DFT results

intermetallic Ta8Co [I4/mmm], -3% (001) biaxial strain by r2SCAN+rVV10 => electronic DOS in a window of about ±0.2 eV centered on the Fermi energy 0.786 states/eV per atom, E_strained − E_unstrained 30.67 meV/atom, average in-plane stress (tensile positive) -10.12 GPa
Pt3SSe3Te2 [Cm], -1% (001) biaxial strain by GGA-PBEsol => electronic DOS in a window of about ±0.2 eV centered on the Fermi energy 0.311 states/eV per atom, E_strained − E_unstrained 2.434 meV/atom, average in-plane stress (tensile positive) -1.843 GPa
vanadium nickel telluride (VNi2Te6) [C2/m] by rVV10 => electronic DOS in a window of about ±0.2 eV centered on the Fermi energy 0.571 states/eV per atom, spin polarization near EF 26.91 %, largest local spin magnetic moment μ_spin 1.676 μ_B
HfPdCu [I4mm], -1.5% biaxial strain in the (110) plane, other dimensions held by GGA-PBEsol => electronic DOS in a window of about ±0.2 eV centered on the Fermi energy 0.392 states/eV per atom, Fermi velocity averaged over the Fermi surface 4.971 10⁵ m/s, E_strained − E_unstrained 9.898 meV/atom, average in-plane stress (tensile positive) -7.050 GPa